DFT results

Calculations on Hf3Sc3Rh4In6 (Amm2) with PET-OMat-S (machine-learned potential) yield a G_VRH of 46.75 GPa, an aggregate Young's modulus Y (VRH) of 121.6 GPa, a max. Γ phonon freq. (computed cell) of 237.9 cm⁻¹, an energy relative to the composition-weighted average of Hf3Rh2In3 and Sc3Rh2In3 in their P-62m forms of -9.308 meV/atom, a Hill-averaged Poisson ratio of 0.301 and a longitudinal sound velocity vl (polycrystalline) of 4.228 km s⁻¹.
With TASK, we obtain for SrMg2Y (P4/mmm) a density of states within about 0.2 eV of the Fermi energy of 0.779 states/eV per atom and an average electron speed at the Fermi level of 4.005 10⁵ m/s.
Calculations on MgAg2Cu (Fm-3m) with HSE12s yield a density of states within about 0.2 eV of the Fermi energy of 0.260 states/eV per atom and an average electron speed at the Fermi level of 14.28 10⁵ m/s.
With r2SCAN meta-GGA, we obtain for the (11-20) surface of PbTe (P63/mmc) (6.7 Å film) a surface energy per unit area of 0.45 J m-2.
Calculations on Sb4SiS8 (F-43m) with r2SCAN meta-GGA yield an average electron effective mass of 0.35 mₑ.
With DFT (PBEsol), we obtain for neutral Vac_O (next to 1 Nb and 1 Ti) in K3TiNb2O9 (P-3m1) (30-site supercell, all Δμ = 0 relative to the elemental phases) an E_f of -0.14 eV.
With r2SCAN meta-GGA, we obtain for Sn substituting for Al (site 2 of 2) in ScAl2GaO6 (R3) (1 in 8) a ΔE_sub of 6.42 eV.
With r²SCAN+rVV10, we obtain for a freestanding sheet of MnSnSe4 (C2/m) (1L) an enthalpy of formation of -0.46 eV atom⁻¹.
Calculations on a (0001) thin film of MgAg3Zn3 (slab thickness of about 9 Å, indexed in the ordered cell, Ag atoms nearest the surface replaced with Au) with DFT (PBEsol) yield a density of states within about 0.2 eV of the Fermi energy of 0.382 states/eV per atom.
With r2SCAN meta-GGA, we obtain for neutral Vac_Ni (site 4 of 5) in Mn2FePdNi8 (Amm2) (24-atom supercell) a mean radial displacement of the defect's first coordination shell (positive outward) of -0.021 Å and a maximum host-atom displacement of 0.112 Å.
With rVV10, we obtain for a neutral Br vacancy in HfTiBr6 (P-31m) (24-atom cell, from the pure elements) an E_f of 3.47 eV.
Calculations on PuRh3(111) (Pm-3m) (d_slab = 9.1 Å) with HISS (remark: doubtful: it includes the strain energy of another functional's geometry) yield a surface energy per unit area of 0.94 J m-2.
With HSE06 hybrid DFT, we obtain for Lu substituting for Ca in CaCrF5 (C2/c) (1 in 4) a calculated maximum gap around the Fermi energy of 2.951 eV, a calculated HOMO-LUMO energy gap ΔEHL of 0.259 eV, a total magnetic moment per cell of 13 μB and a maximum site-projected spin moment of 3.246 μB.
With HSE06 hybrid DFT, we obtain for P_S (4-fold site) in Ba2Cu3VS6 (C2/c) (site fraction 1/12) (remark: doubtful: it includes the strain energy of another functional's geometry) a ΔE_sub of 1.69 eV.
Calculations on neutral Vac_Na in NaLiBa2H6 (P4/mmm) (40-site supercell, all Δμ = 0 relative to the elemental phases) with SG4 yield an E_f of 2.53 eV.
With DFT (PBEsol), we obtain for neutral Vac_La in LaMn2Al2C (P4/mmm) (24-site supercell, all Δμ = 0 relative to the elemental phases) an E_f of 3.28 eV.
With SOGGA11-X, we obtain for LiAgHgSnS3Te (P1) (remark: doubtful) a calculated band gap of 3.00 eV.
Calculations on Mg2La3In(110) (P4/mmm) (d_slab = 5.5 Å) with HSE06 hybrid DFT (remark: doubtful: it includes the strain energy of another functional's geometry) yield a surface energy per unit area of 0.83 J m-2.
With GAM, we obtain for neutral Vac_Se (site 7 of 8) in Sn4PtS2Se8 (P3m1) (45-atom supercell) a total magnetic moment per cell of 0.000 μB and a maximum site-projected spin moment of 0.000 μB.
With PBEsol+DMFT, we obtain for MoCrC2 (P-3m1) a maximum long-time d-shell magnetic moment in the paramagnetic phase of 0.305 μB and a largest instantaneous d-electron local moment of 1.919 μB.
Calculations on As_N (site 3 of 4) in In5GaN4Sb2 (Cm) (25% As-doped) with optB88-vdW yield a density of states within about 0.4 eV of the Fermi energy of 0.185 states/eV per atom.
Calculations on neutral Vac_Br (4-fold site) in a sheet of Y2OBr2 (20-atom supercell) with HSE06 hybrid DFT (remark: doubtful) yield a work function Φ of 3.69 eV.
Calculations on neutral Vac_Hf (3-fold site) in Hf4ZnN2 (P21/m) (28-site supercell, all Δμ = 0 relative to the elemental phases) with HSE06 hybrid DFT (remark: doubtful: it includes the strain energy of another functional's geometry) yield an E_f of 2.84 eV.
Calculations on YCo4Sn6 (I-42m) with MACE-MPA-0 (machine-learned potential) yield a compression modulus of 100 GPa.
With MACE-MPA-0 (machine-learned potential), we obtain for La4Ru4AlGa (C2) an average volume per atom of 22.1 A^3/atom.
With DFT (PBEsol), we obtain for neutral Zn_Si in Sc3CuZn3Si2 (P31m) (27-atom supercell) a density of states within about 0.4 eV of the Fermi energy of 0.371 states/eV per atom.
With r2SCAN meta-GGA, we obtain for Ca3La5 (P4/mmm) an a-axis lattice constant of 3.796 Å and a lattice parameter c of 21.92 Å.
Calculations on PtCoRh4Al6 (Amm2) with HSE06 hybrid DFT yield a calculated band gap of 0.00 eV.
With DFT (PBEsol), we obtain for Fe2Co3Ni4(100) (C2/m) (d_slab = 10.0 Å) a surface energy per unit area of 2.91 J m-2.
With HISS, we obtain for SrCuGe (P63/mmc) a density of states within about 0.2 eV of the Fermi energy of 0.399 states/eV per atom.
Calculations on Fe_Ga (site 1 of 4) in In2Ga4As5Sb (Pm) (site fraction 1/8) with HSE06 hybrid DFT (remark: doubtful: it includes the strain energy of another functional's geometry) yield a ΔE_sub of 1.10 eV.
With SCAN+rVV10, we obtain for P_Se in a sheet of TeSe2 (site fraction 1/24) a total magnetic moment per cell of 1 μB and a maximum site-projected spin moment of 0.044 μB.